- Ba₃MnS₅ [I4/mcm]: r2SCAN+rVV10 shifted to the HSE06 gap calculated onset above band gap 0.08 eV, onset of direct absorption at 10 per μm 1.28 eV, direct absorption at 589 nm 15 per μm, efficiency of an ideal solar cell 0.5 μm thick by direct absorption 28.1 %
- CsPtCuH₆ [P312]: r2SCAN shifted to the HSE06 gap calculated onset above band gap 0.39 eV, onset of direct absorption at 10 per μm 2.84 eV, direct absorption at 589 nm 0.00 per μm, efficiency of an ideal solar cell 0.5 μm thick by direct absorption 5.9 %